compound & symmetry & system & method & remark & result \\
\hline
isolated Ru adatom on Mo(110) whose top layer contains W at a fraction of 1/4 & - & - & RPBE & not checked against measurements; the added element's arrangement is assumed & lowest hopping diffusion barrier 0.837 eV \\
the aqueous cleavage of the Si-N bond of SiF3-NH2 (a cluster model of silicon nitride) by F⁻ & - & 3 further explicit waters, etchant at 1 mol/L, associative path & ωB97M-V/SMD//B3LYP-D4 & this method missed its lab check & ΔG$_{PC}$ relative to isolated reactants (T = 25 °C) -57.6 kJ mol⁻¹ \\
AlMe2Cl adsorbed on GaN(0001), with H on three in four of the top Ga atoms & - & coverage 0.95 per nm², intact & r²SCAN+rVV10 & not checked against measurements; the slab has an unscreened polarization field; a bond of the surface opens & E(adsorbate/surface) − E(surface) − ½E([AlMe2Cl]2) -1.22 eV \\
pristine TiN(100) & - & butanethiol adsorbed, 1.16 nm² cell & rev-vdW-DF2//r²SCAN+rVV10 & not checked against measurements & molecular ΔE$_{ads}$ (negative for binding) -0.93 eV \\
untwisted (0°) bilayer of PtSe$_{2}$ atop SnS$_{2}$ with the stacking sequence AbC AbC & - & sites lettered from the bottom, anions in capitals, strained to a common lattice & HSE06 on r²SCAN+rVV10 geometries & not checked against measurements & zone-center VBM energy with the top-side vacuum level set to zero -6.067 eV; VBM weight on layer 1 from the bottom 0.00 %; VBM weight on layer 2 from the bottom 100 %; CBM energy at the M point referenced to the top-surface vacuum level -5.052 eV; CBM weight on layer 1 from the bottom 96 %; CBM weight on layer 2 from the bottom 4 % \\
an isolated pair of neutral Be and Hg atoms & - & lowest electronic state found, relative to the separate atoms & scalar-relativistic r²SCAN & not checked against measurements & interaction energy at a separation of 1 Å 47.39 eV; interaction energy at a separation of 1.1 Å 31.06 eV; interaction energy at a separation of 1.2 Å 20.70 eV; interaction energy at a separation of 1.3 Å 13.94 eV; interaction energy at a separation of 1.4 Å 9.440 eV; interaction energy at a separation of 1.5 Å 6.419 eV \\
bare Ru(0001) & - & reaction HfCp(OMe)3 → C8H13HfO3* + H* (by C-H scission; HfCp(OMe)3 = (cyclopentadienyl)trimethoxohafnium) at a full inhibitor layer of acetylacetone (enol) (bound by Hacac → C5H7O2* + ½ H2; 2.5 per nm²), less one molecule per cell,, 1.57 nm² cell, gas at 10 Pa & transition-state theory on optB88-vdW//r²SCAN+rVV10 & not checked against measurements; an unconfirmed saddle; assumes that the H is carried off; other bonds change too; with estimated vibrations & common logarithm of the net per-site reaction rate in s⁻¹ at 150 °C, competition from other reactions ignored -0.9; common logarithm of the net per-site reaction rate in s⁻¹ at 250 °C, competition from other reactions ignored -1.9; common logarithm of the net per-site reaction rate in s⁻¹ at 350 °C, competition from other reactions ignored -2.6 \\
amorphous Si$_{36}$F$_{8}$O$_{68}$ representing fluorosilicate glass (SiOF) with 7 at.% F & - & one HF molecule, at one cell's bottleneck, in a ring of 13 Si and 13 O atoms, centred 2.34 Å from the nearest atom of the undisturbed glass, closest contact H to O 1.80 Å & r²SCAN+rVV10 & the glass is a bond-switching model & hop distance over the barrier 2.5 Å; max net atomic shift over the hop (glass atoms only) 0.4 Å; E$_{TS}$ − E(shallower site) for that single hop at coarser settings 0.08 eV; diffusion barrier of that individual hop from its more stable site, with coarser settings 0.11 eV \\
NiSi & Pnma, no. 62 & self-supporting film (orientation (010), thickness 0.67 nm), 4 atomic layers, with 3.5 N atoms/nm² adsorbed in an ordered layer on the top face & RPBE on rescaled r²SCAN geometries & - & density of states at the Fermi energy per conductor atom 0.336 states/(eV atom) \\
4H-SiC (P63mc) doped with antimony to 1.0×10²¹ cm⁻³ (2.08% of the silicon sites) & - & periodic array of neutral dopants, site beside 4 C (hexagonal), at the undoped r2SCAN lattice, site symmetry 3m, no spin-orbit coupling & TASK on r²SCAN geometries & the same calculation in HSE06 missed its lab check; another form is close in energy, and other methods may prefer it & calculated bandgap shift upon doping, measured between the host-like band edges -0.044 eV \\
NH$_{2}$/NH-terminated β-Si$_{3}$N$_{4}$(0001) (6.0 and 6.0 nm⁻², respectively) & - & etch step (*N)2(*NH)Si(NH2) + HF(g) + HF(g) → (*N)2(*NH)SiF + HF(g) + NH3(g) (HF replacing NH2, with a second HF as the proton's relay), 1.50 nm² cell & rev-vdW-DF2//r²SCAN+rVV10 & not checked against measurements & energy of the separated products relative to the separated reactants -0.94 eV; final-state energy before desorption, relative to the separated reactants -1.66 eV; desorption energy of the two gaseous products together 0.72 eV \\
an SnS-type monolayer of SnS & - & at +2% strain along the zigzag axis with the other axis held, in a form with the cell's two metals shifted opposite ways, on the polar form's lattice & r2SCAN meta-GGA & not checked against measurements & total energy with respect to the polar structure 97.19 meV per 4-atom cell \\
La$_{3}$Al & Pm$\bar{3}$m, no. 221 & r2SCAN structure & r²SCAN+SOC + Boltzmann transport with a constant relaxation time & the same calculation in r2SCAN missed its lab check on Hall coefficients for a constant mean free path; the lattice has imaginary phonons at 295 K in one or more functionals & low-field ordinary Hall constant at 295 K (positive if hole-like) -0.751 ×10⁻¹⁰ m³/C \\
ferroelectric orthorhombic HfO$_{2}$ & - & point defect W$_{Hf}$ & DD-RSH-CAM & a further charge may be stable & q$_{max}$ (stable charge states) 2 e; lowest stable charge state -4 e \\
gas-phase reaction Al(CH3)3 + Si(OH)(CH3)(OSiH3)2 → Al(OSi(CH3)(OSiH3)2)(CH3)2 + CH4 & - & second reactant: a molecular model of a silanol beside a methyl; surface modeled: a low-k organosilicate & ωB97X-D3(BJ) & the new group bends back onto the metal, which a surface may not allow & length of the new aluminum–oxygen bond in the first reaction product 1.73 Å; Mayer bond index for the Al-O bond formed in the first product 1.01; charge on Al in the first product from Hirshfeld population analysis 0.55 e \\
alpha-GeTe & #160 & Gd incorporated on the Ge sublattice & HSE06 + a hydrogenic model with r²SCAN's band mass & spin-orbit coupling matters here, and is left out; this method missed its lab check; 4f levels left out & charge-state transition level (+1/0) referenced to the VBM 0.73 eV; charge-state transition level (+1/0) under the CBM 0.00 eV \\
gaseous Si(NC4H8)⁻ & - & triplet, anion of: (pyrrolidino)silicon & ωB97X-D3(BJ) & a ground state's spin is unsure & Si Hirshfeld charge -0.58 e; Hirshfeld charge on the pyrrolidino ligand -0.41 e; Hirshfeld spin population on the Si atom 1.70; Hirshfeld spin population on the pyrrolidino ligand 0.30 \\
RuSi & Pm-3m & randomly placed interstitial O atoms, 11.8 per 100 lattice sites, atoms at rest, averaged over directions & LDA + Kubo-Greenwood on PBEsol geometries & not checked against measurements; the true value may be far higher, owing to localization; many defects may have changed form on relaxing; a cell changed shape, which a film might not allow & residual (zero-temperature) resistivity 351 micro-ohm cm; residual resistivity per unit defect concentration 30 μΩ cm per % of sites \\
4H-SiC & P6$_{3}$mc, no. 186 & point defect Ge$_{Si}$, on the 2b site with 4 C neighbours at a mean 1.89 Å, with the pure elements as reservoirs & rev-vdW-DF2 with HSE06 band edges & not checked against measurements & formation energy for E$_{F}$ in the middle of the band gap 1.44 eV; thermodynamically stable charge state at E$_{F}$ = E$_{VBM}$ + E$_{g}$/2 0.00 e \\
gaseous germanium tetrachloride (GeCl4) & - & Ge atom (bonded to 4 Cl), isolated molecule & RPBE ΔSCF on r²SCAN+rVV10 geometries & a 3p hole stands in for the 3d one & Ge 3d5/2 core ionization energy (vacuum-level reference, calibrated using one measured peak) 39.22 eV; Ge 3d5/2 binding energy shift relative to Ge bonded to 4 H in gas-phase GeH$_{4}$ 2.37 eV \\
intermediate in the aqueous cleavage of the Si-Ge bond of SiH2(GeH3)-GeH3 (a cluster model of SiGe) by water (helped by H3PO4) & - & 3 further explicit waters, etchant at 1 mol/L, direct path with no adduct; at this point: with the bond broken and a new group on the center & ωB97M-V/SMD//B3LYP-D4 & a structure keeps a stray imaginary mode & IAO charge on the central Si atom 0.86 e; leaving Ge atom charge (IAO) -0.39 e; Si–O Wiberg index for the newly created bond 0.66 \\
RuAl & Pm$\bar{3}$m, no. 221 & point defect N$_{i}$, under 1 bar each of NH3 and H2, if no compound forms & r2SCAN meta-GGA & not checked against measurements & base-10 logarithm of the solid solubility of nitrogen at 100 °C in atoms per matrix atom -13.8; base-10 logarithm of the solid solubility of nitrogen at 400 °C in atoms per matrix atom -7.0; base-10 logarithm of the solid solubility of nitrogen at 800 °C in atoms per matrix atom -3.7 \\
TiSi & Pnma, no. 62 & (201) face, outer planes as cut: Si/TiSi/Ti/Ti at depths of 0.0/0.6/1.2/1.3 Å, axes: 6.5 × 3.6 × 5.0 Å & RPBE//rev-vdW-DF2 & not checked against measurements & surface formation energy 2.1 J/m² \\
cyclo-C(CH$_{2}$CH$_{3}$)CH$_{2}$CH$_{2}$CHCH_ads at the Al/Ni-terminated NiAl(110) surface & - & - & rev-vdW-DF2 & - & total net Bader charge summed over the adsorbate atoms -0.57 e; work function change upon adsorption at one adsorbate per 0.94 nm² -0.56 eV; highest harmonic wavenumber of the adsorbate 3080 cm^-1 \\